Computed values

When P63/mmc Ho(0001) on P63/mmc Tb(0001) is calculated with r2SCAN+rVV10, the ideal work of separation (W_sep) is 2.55 J/m2, the shortest nearest-neighbor distance across the interface is 3.50 Å and the ΔΦ (Ho relative to Tb) is -0.0216 eV.
When the 2D heterostructure MoSi2N4/WSe2 is calculated with r2SCAN+rVV10, the E_b is 19.2 meV/Å², the vdW gap width is 3.41 Å and the interfacial dipole is -0.124 eV.
We ran r2SCAN+rVV10 on a film of hexagonal Sr(0001) on cubic CdSe(110) and found that its shortest nearest-neighbor distance across the interface is 2.87 Å and its interfacial dipole is -1.65 eV.
When the AlGaN (87.5% Al)/AlGaN (25% Al) interface, (0001) orientation, at the in-plane lattice constant of AlN is calculated with HSE06 + spin-orbit coupling (remark: this method failed a lab check: barrier for holes), the hole barrier from Al0.875Ga0.125N into Al0.25Ga0.75N is -0.599 eV.
When a film of TiO2(100) (P4_2/mnm) on rhombohedral CuRhO2(01-12) is calculated with r2SCAN+rVV10, the ideal work of separation (W_sep) is 1.16 J/m2, the shortest nearest-neighbor distance across the interface is 1.96 Å and the interfacial dipole is 0.962 eV.
We ran r2SCAN+rVV10 on Fm-3m Ac(111) on Fm-3m Th(111), fit 2 and found that its ideal work of separation (W_sep) is 1.69 J/m2, its shortest nearest-neighbor distance across the interface is 3.45 Å and its ΔΦ (Ac relative to Th) is -0.498 eV.
When a film of TiSi2(111) (Fddd) on monoclinic Al2O3(100) is calculated with r2SCAN+rVV10 (remark: this method failed a lab check: work of separation), the ideal work of separation (W_sep) is 0.356 J/m2.
We ran HSE06 with spin-orbit coupling where it matters, at 300 K on Al3InSb4 [P-43m] and found that its electron density-of-states effective mass (HSE06) is 0.32 m_0.
We ran DFT (r2SCAN) on the Pt3Tc–a-ZrO2 interface (remark: a learned potential made the glass; this method failed a lab check: effective work function on HfO₂) and found that its effective work function is 4.80 eV.
We ran r2SCAN+rVV10 on the 2D heterostructure YOBr/ZrNBr and found that its E_b is 11.8 meV/Å², its vdW gap width is 3.52 Å and its interfacial dipole is 0.0284 eV.
We ran r2SCAN+rVV10 with HSE06 band edges on cubic PbSe(100) grown on orthorhombic GeS(100), coincidence cell 2 and found that its hole barrier from PbSe into GeS is 0.313 eV and its electron barrier from GeS into PbSe is -1.07 eV.
When cubic NaBr(100) grown on sulvanite-type Cu3TaTe4(100) is calculated with r2SCAN+rVV10 with HSE06 band edges, the hole barrier from NaBr into Cu3TaTe4 is -2.43 eV and the electron barrier from Cu3TaTe4 into NaBr is 1.27 eV.
We ran r2SCAN+rVV10 on a film of orthorhombic CrB(111) on orthorhombic VB(111) and found that its ideal work of separation (W_sep) is 7.12 J/m2, its shortest nearest-neighbor distance across the interface is 1.78 Å and its ΔΦ (CrB relative to VB) is 0.395 eV.
We ran r2SCAN+rVV10 on a film of cubic LaSb(100) on rhombohedral BaSiF6(11-20) and found that its shortest nearest-neighbor distance across the interface is 2.66 Å and its interfacial dipole is 0.415 eV.
We ran DFT (r2SCAN) on Cd4OS3 [P-43m] and found that its volume per atom is 23 Å3/atom.
When cubic BeS(110) grown on cubic C(100), coincidence cell 2 is calculated with r2SCAN+rVV10 with HSE06 band edges, the hole barrier from BeS into C is -1.24 eV and the electron barrier from C into BeS is -2.47 eV.